DFT results

compound	case	functional	remark	average length of the bonds undergoing the stretching vibration [Å]
α-cristobalite SiO2(101) with 4.9 single silanols per nm²	band of the antisymmetric Hf-N stretch of N bonded to two C and Hf (mixed with the rock of CH3 bonded to N; symmetric N-C stretch of CH3 bonded to N; one mode per cell) at the reacting site after the step Mg-O-H* + Hf(NMe2)4 → Mg-O-Hf(NMe2)3* + HNMe2 (earlier: MgCp2 binds at O-H and loses Cp as CpH, then H2O replaces the grafted group's Cp with OH, releasing CpH), 1.6 nm² cell	DFT (PBEsol)	the product may have lower forms	2.026